Calculated properties

## (100)-oriented PuOF surface (P4/nmm, #129), 9.8 Å film
HSE results
remark: doubtful: it includes the strain energy of another functional's geometry
E_surf: 0.6 J/m²

## Au2Cu2Sn (P4/mbm), (100) surface, 3.5 Å film
r²SCAN results
E_surf: 1.0 J/m²

## (0001)-oriented alpha-Hf surface, 12.5 Å film
PET-OMat-S (machine-learned potential) results
E_surf: 1.8 J/m²

## Fe8Pt (I4/mmm), (100) surface, 8.6 Å film
GGA-PBEsol results
E_surf: 2.8 J/m²

## LaYZn2In2 (P-3m1), (11-20) surface, 4.6 Å film
PET-MAD-S 1.6 (machine-learned potential) results
E_surf: 1.2 J/m²

## (110)-oriented RuCaBa2O6 surface (Fm-3m, #225), 5.9 Å film
HSE results
remark: not the ground state; doubtful: it includes the strain energy of another functional's geometry
E_surf: 0.7 J/m²

## RbHS (Cmcm), (100) surface, 12.2 Å film
r²SCAN results
E_surf: 0.2 J/m²

## (11-20)-oriented ordered In0.5Al0.5As0.5Sb0.5 surface (R3m, #160), 6.5 Å film
HISS results
remark: doubtful: it includes the strain energy of another functional's geometry
E_surf: 0.6 J/m²

## Ag2Cu2In (R-3m), (10-11) surface, 10.0 Å film
r²SCAN results
E_surf: 0.5 J/m²

## In2AlPSb2 (I-4m2), (100) surface, 8.8 Å film
GGA-PBEsol results
E_surf: 0.5 J/m²

## (001)-oriented Ga2Ru surface (Fddd, #70), 13.0 Å film
r²SCAN results
E_surf: 1.8 J/m²

## (100)-oriented Al6Ni3Co2Ru surface (P2/m, #10), 6.0 Å film
GGA-PBEsol results
E_surf: 2.2 J/m²